According to SG4, trigonal K6O2S (space group P-31m, no. 162) (remark: without LO-TO splitting) has a highest zone-center phonon frequency of 286 cm⁻¹.